Computed values

When Li2SrPuBr8 [P-1] is calculated with r2SCAN+U, the minimum Li–Br interatomic distance is 2.49 angstrom, the minimum Pu–Br interatomic distance is 2.73 angstrom and the minimum Sr–Br interatomic distance is 3.00 angstrom.

We ran r2SCAN on ordered Hf<sub>2.5</sub>Ti<sub>2.5</sub>Sn<sub>3</sub> [Amm2, no. 38] and found that its smallest titanium–titanium separation d<sub>min</sub> is 2.75 angstrom, its minimum Ti–Sn interatomic distance is 2.79 angstrom and its minimum Hf–Sn interatomic distance is 2.86 angstrom.

We ran HSE06 on LiPbVCl6 [P312] and found that its calculated energy gap is 2.83 eV.

When Ca1 Ge2 La1 Pd1 [C2/m, no. 12] is calculated with r2SCAN, the interband imaginary permittivity ε″ at 3 eV is 12 and the interband imaginary permittivity ε″ at 5 eV is 7.5.

When C7H14CuN4S2 [P21] is calculated with r2SCAN+rVV10 shifted to the HSE06 gap, the long-wavelength index of refraction is 1.77, the ε<sub>inf</sub> is 3.13, the index of refraction at 589 nm is 1.81, the double refraction at long wavelengths is 0.253, the birefringence Δn at 589 nm is 0.294 and the Abbe number V<sub>d</sub> is 20.

When La4 N2 Pt1 Te2 [C2/m, no. 12] is calculated with r2SCAN+rVV10, the volume per atom is 26.5 Å3/atom.

We ran r2SCAN+rVV10 on Ba1 Ce1 Cl8 Na2 [P2/m, no. 10] and found that its electric field gradient V<sub>zz</sub> at Na is 0.46 ×10²¹ V/m², its EFG asymmetry parameter η at the Na site is 0.02, its abs(C<sub>Q</sub>) for Na is 1.16 MHz, its highest Na NQR frequency is 0.579 MHz, its electric field gradient V<sub>zz</sub> at Ba is -7.27 ×10²¹ V/m² and its EFG asymmetry parameter η at the Ba site is 0.98.

When Ag2 F4 Li1 [Fddd, no. 70] is calculated with r2SCAN, the average Li Bader charge is 0.91 e, the average Ag Bader charge is 1.02 e and the average F Bader charge is -0.73 e.

We ran r2SCAN on Al1 B2 Ru5 Ta2 [P4/mbm, no. 127] and found that its resistivity–mean free path product along the worst axis is 45.7 ×10⁻¹⁶ Ω m².

We ran r2SCAN on Au1 Ca2 N1 Rh1 [P4/mmm, no. 123] and found that its ε<sub>1</sub> at 633 nm is -3.7 and its imaginary part of the relative permittivity at 633 nm is 14.

We ran HSE06 on Ag4AuF5 [Immm] and found that its calculated energy gap is 0.84 eV.

We ran r2SCAN+rVV10 on RbAgCu2Cl4 [I222] and found that its density-of-states mass of conduction electrons is 0.57 m0, its 300 K effective density of conduction-band states N<sub>C</sub> is 1.1e+19 cm^-3, its E<sub>CB2</sub> − E<sub>CB1</sub> is 1.31 eV, its effective mass of holes is 1.5 m0, its hole DOS effective mass is 1.5 m0 and its effective density of states for holes at T = 300 K is 4.7e+19 cm^-3.